Calculated properties

r²SCAN run on ZnGa2GeO6 (R3) finished: magnetic moment per atom = 0.00 μ_B/atom
r²SCAN+D4 run on ScTe2S (Cmcm) finished: magnetic moment per atom = 0.00 μ_B/atom
r²SCAN run on Ni4AlGe3 (Cm) finished: magnetic moment per atom = 0.00 μ_B/atom
HSE06 run on BaBeS2 (I-42d) finished: magnetic moment per atom = 0.00 μ_B/atom
r²SCAN run on Ca3Pt2P3 (Cmcm) finished: magnetic moment per atom = 0.00 μ_B/atom
r²SCAN run on LiCdBO3 (P-6) finished: magnetic moment per atom = 0.00 μ_B/atom
HSE06 run on Ca3Al3GeTaO12 (Ia-3) finished: magnetic moment per atom = 0.00 μ_B/atom
r²SCAN run on Li3Ta12O31 (Pm) finished: magnetic moment per atom = 0.00 μ_B/atom
r²SCAN run on SrPrCu2Ge2 (P-3m1) (remark: 4f moments left out) finished: magnetic moment per atom = 0.00 μ_B/atom
r²SCAN run on Ag18ZnN6Se5O18 (P1) (remark: the magnetic order is undecided) finished: magnetic moment per atom = 0.00 μ_B/atom
LDA run on ZrNb3C (Pnma) finished: magnetic moment per atom = 0.00 μ_B/atom
r²SCAN run on Ag4Cu8RhP3S16 (Cm) finished: magnetic moment per atom = 0.00 μ_B/atom
r²SCAN run on NiGeAs (Pmn21) finished: magnetic moment per atom = 0.00 μ_B/atom
r²SCAN+rVV10 run on BaSn2 (P-3m1) finished: magnetic moment per atom = 0.00 μ_B/atom
HSE06+D3 run on Ga3Sb(NO2)4(NO3)16 (I-4) finished: magnetic moment per atom = 0.00 μ_B/atom
HSEsol run on Ag40GeSi7O32 (Cm) finished: magnetic moment per atom = 0.00 μ_B/atom